Crystal	System	Method	Remark	Result
a-InGaZnO (In:Ga:Zn = 2:1:1)	O atom (neighbours Ga at 1.82 Å (which has 4 O), Zn at 2.02 Å (5 O), In at 2.14 Å (6 O); 2.63 Å from the defect) at an O vacancy holding one H (charge -1; as H on metal; the missing O was bonded to 1 In, 1 Ga and 1 Zn; nearest metals Zn at 1.9 Å, In at 2.2 Å, Ga at 2.4 Å, Ga at 3.0 Å and Ga at 3.4 Å)	DFT-r2SCAN	not checked against measurements; a learned potential made the glass; metals trap two of the electrons, and in HSE06 such forms are almost never as stable as charge +1; includes a lasting rearrangement of the glass; without the cell's charged background, about 0.2 eV higher per unit of positive charge; with the core hole its sign may differ	initial-state O 1s core-level binding energy shift relative to the O average in the defect-free film -0.35 eV; initial-state O 1s core-level shift (CLS) from the same atom's binding energy in the pristine structure -0.53 eV
amorphous In-Zn mixed oxide with a molar In-to-Zn ratio of 1:1	O atom (bonded to 2 In and 1 Zn; 2.69 Å from the defect) at an O vacancy holding one H (charge +1; as H on metal; the missing O was bonded to 2 In and 1 Zn; nearest metals Zn at 1.9 Å, In at 1.9 Å, In at 2.1 Å, Zn at 3.4 Å and Zn at 3.5 Å)	DFT-r2SCAN	not checked against measurements; a learned potential made the glass; without the cell's charged background, about 0.2 eV higher per unit of positive charge; with the core hole its sign may differ	initial-state O 1s core-level binding energy shift relative to the O average in the defect-free film -0.01 eV; initial-state O 1s core-level shift (CLS) from the same atom's binding energy in the pristine structure 0.39 eV
a-InGaZnO₄ at a low density of 5.53 g/cm³	O atom (bonded to 2 In and 2 Ga; 3.10 Å from the defect) at an O vacancy holding one H (charge +1; as H on metal; the missing O was bonded to 2 In and 1 Ga; nearest metals In at 2.0 Å, In at 2.2 Å, Ga at 2.9 Å, Ga at 3.1 Å and Zn at 3.2 Å)	DFT-r2SCAN	not checked against measurements; a learned potential made the glass; without the cell's charged background, about 0.2 eV higher per unit of positive charge; with the core hole its sign may differ	initial-state O 1s core-level binding energy shift relative to the O average in the defect-free film 0.09 eV; initial-state O 1s core-level shift (CLS) from the same atom's binding energy in the pristine structure -0.04 eV
amorphous In-Ga-Zn oxide (In:Ga:Zn = 5:1:3)	O atom (bonded to 2 In, 1 Ga and 1 Zn; 2.79 Å from the defect) at an O vacancy holding one H (charge -1; as H on metal; the missing O was bonded to 1 Ga and 2 Zn; nearest metals In at 1.6 Å, In at 1.8 Å, Zn at 1.9 Å, Zn at 3.5 Å and In at 3.6 Å)	DFT-r2SCAN	not checked against measurements; a learned potential made the glass; it may ionize in a larger cell; metals trap two of the electrons, and in HSE06 such forms are almost never as stable as charge +1; without the cell's charged background, about 0.2 eV higher per unit of positive charge; with the core hole its sign may differ	initial-state O 1s core-level binding energy shift relative to the O average in the defect-free film -0.01 eV; initial-state O 1s core-level shift (CLS) from the same atom's binding energy in the pristine structure 0.03 eV
amorphous In-Ga mixed oxide with a molar In-to-Ga ratio of 1:2	O atom (bonded to 1 In and 2 Ga; 3.29 Å from the defect) at an O vacancy (charge 0; the missing O was bonded to 4 In; nearest metals In at 1.9 Å, In at 2.1 Å, In at 2.2 Å, Ga at 3.3 Å and In at 3.6 Å)	DFT-r2SCAN	not checked against measurements; a learned potential made the glass; with the core hole its sign may differ	initial-state O 1s core-level binding energy shift relative to the O average in the defect-free film 0.65 eV; initial-state O 1s core-level shift (CLS) from the same atom's binding energy in the pristine structure 0.03 eV
amorphous In-Ga mixed oxide with a molar In-to-Ga ratio of 1:5	O atom (neighbours Ga at 1.80 Å (which has 4 O), Ga at 1.91 Å (6 O), Ga at 1.94 Å (6 O)), pristine, quenched model 2	DFT-r2SCAN	not checked against measurements; a learned potential made the glass	initial-state O 1s core-level binding energy shift relative to the O average in the defect-free film -0.50 eV
amorphous In-Ga-Zn oxide (In:Ga:Zn = 1:3:2)	O atom (bonded to 2 Ga and 2 Zn; 3.82 Å from the defect) at interstitial H (charge -1; as H on metal; nearest metals Zn at 1.7 Å, Zn at 1.7 Å, Zn at 2.4 Å, Zn at 3.1 Å and In at 3.1 Å)	DFT-r2SCAN	not checked against measurements; a learned potential made the glass; usually not the lowest form at this charge; without the cell's charged background, about 0.2 eV higher per unit of positive charge; with the core hole its sign may differ	initial-state O 1s core-level binding energy shift relative to the O average in the defect-free film 0.73 eV; initial-state O 1s core-level shift (CLS) from the same atom's binding energy in the pristine structure 0.14 eV
amorphous Ga2O3	O atom (bonded to 3 Ga; 3.10 Å from the defect) at interstitial H (charge -1; as H on metal; nearest metals Ga at 1.7 Å, Ga at 1.8 Å, Ga at 2.6 Å, Ga at 3.2 Å and Ga at 3.4 Å)	DFT-r2SCAN	not checked against measurements; a learned potential made the glass; usually not the lowest form at this charge; without the cell's charged background, about 0.2 eV higher per unit of positive charge; with the core hole its sign may differ	initial-state O 1s core-level binding energy shift relative to the O average in the defect-free film 0.53 eV; initial-state O 1s core-level shift (CLS) from the same atom's binding energy in the pristine structure -0.04 eV
a-InGaZnO (In:Ga:Zn = 10:1:1)	O atom (bonded to 3 In and 1 Ga; to 2 In and 1 Ga without the defect; 3.50 Å from the defect) at an O vacancy holding two H (charge 0; as two H on metals; the missing O was bonded to 2 In, 1 Ga and 1 Zn; nearest metals Ga at 2.2 Å, Zn at 2.2 Å, In at 2.2 Å, In at 2.3 Å and In at 3.6 Å)	DFT-r2SCAN	not checked against measurements; a learned potential made the glass; with the core hole its sign may differ	initial-state O 1s core-level binding energy shift relative to the O average in the defect-free film -0.11 eV; initial-state O 1s core-level shift (CLS) from the same atom's binding energy in the pristine structure 0.21 eV
a-InGaZnO (In:Ga:Zn = 2:1:3)	O atom (bonded to 3 In and 1 Ga; to 2 In and 1 Ga without the defect; 2.64 Å from the defect) at an O vacancy (charge 0; the missing O was bonded to 1 In, 1 Ga and 2 Zn; nearest metals Zn at 1.7 Å, In at 1.7 Å, Ga at 2.0 Å, Zn at 2.4 Å and Zn at 3.5 Å)	DFT-r2SCAN	not checked against measurements; a learned potential made the glass; it may ionize in a larger cell; includes a lasting rearrangement of the glass; with the core hole its sign may differ	initial-state O 1s core-level binding energy shift relative to the O average in the defect-free film 0.70 eV; initial-state O 1s core-level shift (CLS) from the same atom's binding energy in the pristine structure 0.47 eV
amorphous In-Ga mixed oxide with a molar In-to-Ga ratio of 1:1	O atom (bonded to 3 In and 1 Ga; 3.53 Å from the defect) at interstitial H (charge -1; as a hydroxyl; nearest metals Ga at 2.4 Å, In at 2.6 Å, Ga at 2.9 Å, Ga at 3.0 Å and Ga at 3.1 Å)	DFT-r2SCAN	not checked against measurements; a learned potential made the glass; metals trap two of the electrons, and in HSE06 such forms are almost never as stable as charge +1; includes a lasting rearrangement of the glass; without the cell's charged background, about 0.2 eV higher per unit of positive charge; with the core hole its sign may differ	initial-state O 1s core-level binding energy shift relative to the O average in the defect-free film 0.22 eV; initial-state O 1s core-level shift (CLS) from the same atom's binding energy in the pristine structure -0.11 eV
a-InGaZnO (In:Ga:Zn = 2:2:1)	O atom (of a hydroxyl; neighbours Ga at 1.91 Å (which has 5 O), Zn at 2.08 Å (5 O); H at 0.971 Å; 0.97 Å from the defect) at interstitial H (charge +1; as a hydroxyl; nearest metals Ga at 2.4 Å, Zn at 2.5 Å, Ga at 2.5 Å, Ga at 2.8 Å and In at 2.9 Å)	DFT-r2SCAN	not checked against measurements; a learned potential made the glass; includes a lasting rearrangement of the glass; without the cell's charged background, about 0.2 eV higher per unit of positive charge; with the core hole its sign may differ	initial-state O 1s core-level binding energy shift relative to the O average in the defect-free film 0.23 eV; initial-state O 1s core-level shift (CLS) from the same atom's binding energy in the pristine structure 0.62 eV
a-InGaZnO (In:Ga:Zn = 4:1:1)	O atom (bonded to 3 In and 1 Zn; 3.76 Å from the defect) at interstitial H (charge -1; as H on metal; nearest metals In at 1.9 Å, In at 2.1 Å, In at 2.9 Å, In at 3.0 Å and Zn at 3.4 Å)	DFT-r2SCAN	not checked against measurements; a learned potential made the glass; usually not the lowest form at this charge; without the cell's charged background, about 0.2 eV higher per unit of positive charge; with the core hole its sign may differ	initial-state O 1s core-level binding energy shift relative to the O average in the defect-free film 0.13 eV; initial-state O 1s core-level shift (CLS) from the same atom's binding energy in the pristine structure 0.05 eV
a-InGaZnO (In:Ga:Zn = 1:3:6)	O atom (bonded to 4 Zn; 3.29 Å from the defect) at an O vacancy (charge 0; the missing O was bonded to 1 In, 1 Ga and 2 Zn; nearest metals Ga at 1.7 Å, Zn at 1.7 Å, Zn at 1.9 Å, In at 2.8 Å and Ga at 3.5 Å)	DFT-r2SCAN	not checked against measurements; a learned potential made the glass; with the core hole its sign may differ	initial-state O 1s core-level binding energy shift relative to the O average in the defect-free film -0.01 eV; initial-state O 1s core-level shift (CLS) from the same atom's binding energy in the pristine structure 0.02 eV
a-InGaZnO (In:Ga:Zn = 1:1:4)	O atom (neighbours Zn at 1.94 Å (which has 5 O), Zn at 2.02 Å (4 O), In at 2.08 Å (5 O), Zn at 2.19 Å (4 O); 2.21 Å from the defect) at an O vacancy holding one H (charge -1; as H on metal; the missing O was bonded to 1 In and 3 Zn; nearest metals Ga at 1.5 Å, In at 1.8 Å, Zn at 2.5 Å, Zn at 2.6 Å and Zn at 3.3 Å)	DFT-r2SCAN	not checked against measurements; a learned potential made the glass; metals trap two of the electrons, and in HSE06 such forms are almost never as stable as charge +1; without the cell's charged background, about 0.2 eV higher per unit of positive charge; with the core hole its sign may differ	initial-state O 1s core-level binding energy shift relative to the O average in the defect-free film -1.10 eV; initial-state O 1s core-level shift (CLS) from the same atom's binding energy in the pristine structure -0.71 eV
amorphous In-Ga mixed oxide with a molar In-to-Ga ratio of 3:1	O atom (neighbours Ga at 1.91 Å (which has 5 O), Ga at 1.93 Å (5 O), In at 2.13 Å (5 O); 3.03 Å from the defect) at an O vacancy (charge 0; the missing O was bonded to 1 In and 2 Ga; nearest metals Ga at 2.0 Å, In at 2.0 Å, Ga at 2.7 Å, Ga at 3.2 Å and In at 3.5 Å)	DFT-r2SCAN	not checked against measurements; a learned potential made the glass; with the core hole its sign may differ	initial-state O 1s core-level binding energy shift relative to the O average in the defect-free film -0.04 eV; initial-state O 1s core-level shift (CLS) from the same atom's binding energy in the pristine structure 0.26 eV
a-InGaZnO (In:Ga:Zn = 3:1:2)	O atom (bonded to 1 Ga and 3 Zn; to 1 Ga and 2 Zn without the defect; 3.69 Å from the defect) at an O vacancy holding one H (charge +1; as H on metal; the missing O was bonded to 1 In and 3 Zn; nearest metals Zn at 2.0 Å, In at 2.1 Å, Zn at 2.4 Å, Zn at 2.5 Å and Zn at 3.4 Å)	DFT-r2SCAN	not checked against measurements; a learned potential made the glass; without the cell's charged background, about 0.2 eV higher per unit of positive charge; with the core hole its sign may differ	initial-state O 1s core-level binding energy shift relative to the O average in the defect-free film 0.56 eV; initial-state O 1s core-level shift (CLS) from the same atom's binding energy in the pristine structure 0.43 eV
amorphous Ga-Zn mixed oxide with a molar Ga-to-Zn ratio of 1:1	O atom (bonded to 1 Ga and 3 Zn; 2.96 Å from the defect) at interstitial H (charge -1; as a hydroxyl; nearest metals Ga at 2.2 Å, Ga at 2.4 Å, Zn at 2.4 Å, Zn at 2.6 Å and Zn at 2.7 Å)	DFT-r2SCAN	not checked against measurements; a learned potential made the glass; metals trap two of the electrons, and in HSE06 such forms are almost never as stable as charge +1; includes a lasting rearrangement of the glass; without the cell's charged background, about 0.2 eV higher per unit of positive charge; with the core hole its sign may differ	initial-state O 1s core-level binding energy shift relative to the O average in the defect-free film 0.04 eV; initial-state O 1s core-level shift (CLS) from the same atom's binding energy in the pristine structure -0.48 eV
amorphous In-Ga-Zn oxide (In:Ga:Zn = 3:1:1)	O atom (bonded to 4 In and 1 Zn; 2.66 Å from the defect) at an O vacancy holding one H (charge -1; as H on metal; the missing O was bonded to 2 In and 2 Zn; nearest metals Zn at 2.0 Å, In at 2.3 Å, In at 2.4 Å, Ga at 2.5 Å and Zn at 2.6 Å)	DFT-r2SCAN	not checked against measurements; a learned potential made the glass; it may ionize in a larger cell; metals trap two of the electrons, and in HSE06 such forms are almost never as stable as charge +1; without the cell's charged background, about 0.2 eV higher per unit of positive charge; with the core hole its sign may differ	initial-state O 1s core-level binding energy shift relative to the O average in the defect-free film -0.53 eV; initial-state O 1s core-level shift (CLS) from the same atom's binding energy in the pristine structure 0.01 eV
a-InGaZnO (In:Ga:Zn = 4:2:3)	O atom (bonded to 1 In, 1 Ga and 2 Zn; 3.24 Å from the defect) at an O vacancy (charge 0; the missing O was bonded to 1 In, 1 Ga and 1 Zn; nearest metals In at 1.4 Å, Zn at 1.9 Å, Zn at 2.7 Å, Ga at 3.1 Å and In at 3.4 Å)	DFT-r2SCAN	not checked against measurements; a learned potential made the glass; with the core hole its sign may differ	initial-state O 1s core-level binding energy shift relative to the O average in the defect-free film 0.28 eV; initial-state O 1s core-level shift (CLS) from the same atom's binding energy in the pristine structure -0.08 eV
amorphous In-Ga mixed oxide with a molar In-to-Ga ratio of 2:1	O atom (bonded to 2 In and 1 Ga; 3.19 Å from the defect) at an O vacancy (charge +2; the missing O was bonded to 2 In and 2 Ga; nearest metals Ga at 2.2 Å, In at 2.6 Å, In at 2.7 Å, Ga at 2.7 Å and Ga at 3.4 Å)	DFT-r2SCAN	not checked against measurements; a learned potential made the glass; without the cell's charged background, about 0.2 eV higher per unit of positive charge; with the core hole its sign may differ	initial-state O 1s core-level binding energy shift relative to the O average in the defect-free film 0.55 eV; initial-state O 1s core-level shift (CLS) from the same atom's binding energy in the pristine structure 0.24 eV
a-InGaZnO (In:Ga:Zn = 2:1:2)	O atom (bonded to 1 Ga and 2 Zn; 3.47 Å from the defect) at an O vacancy holding one H (charge +1; as H on metal; the missing O was bonded to 1 In and 2 Ga; nearest metals Ga at 2.1 Å, Ga at 2.4 Å, In at 2.7 Å, Zn at 3.2 Å and Zn at 3.2 Å)	DFT-r2SCAN	not checked against measurements; a learned potential made the glass; without the cell's charged background, about 0.2 eV higher per unit of positive charge; with the core hole its sign may differ	initial-state O 1s core-level binding energy shift relative to the O average in the defect-free film -0.12 eV; initial-state O 1s core-level shift (CLS) from the same atom's binding energy in the pristine structure 0.02 eV
amorphous Ga-Zn mixed oxide with a molar Ga-to-Zn ratio of 5:1	O atom (bonded to 3 Ga; 3.37 Å from the defect) at interstitial H (charge +1; as a hydroxyl; nearest metals Ga at 2.5 Å, Ga at 2.5 Å, Zn at 2.5 Å, Zn at 2.5 Å and Ga at 2.6 Å)	DFT-r2SCAN	not checked against measurements; a learned potential made the glass; includes a lasting rearrangement of the glass; without the cell's charged background, about 0.2 eV higher per unit of positive charge; with the core hole its sign may differ	initial-state O 1s core-level binding energy shift relative to the O average in the defect-free film 0.04 eV; initial-state O 1s core-level shift (CLS) from the same atom's binding energy in the pristine structure 0.00 eV
a-InGaZnO (In:Ga:Zn = 5:1:6)	O atom (bonded to 2 In and 1 Ga; 3.07 Å from the defect) at an O vacancy holding one H (charge -1; as H on metal; the missing O was bonded to 4 In; nearest metals In at 1.7 Å, In at 2.2 Å, In at 2.3 Å, In at 2.6 Å and In at 3.7 Å)	DFT-r2SCAN	not checked against measurements; a learned potential made the glass; it may ionize in a larger cell; metals trap two of the electrons, and in HSE06 such forms are almost never as stable as charge +1; without the cell's charged background, about 0.2 eV higher per unit of positive charge; with the core hole its sign may differ	initial-state O 1s core-level binding energy shift relative to the O average in the defect-free film 0.15 eV; initial-state O 1s core-level shift (CLS) from the same atom's binding energy in the pristine structure -0.05 eV